Simulation summary

Fe3Gd2Si6 [#65] | PBE+U | largest spin moment on one atom: 6.900 μB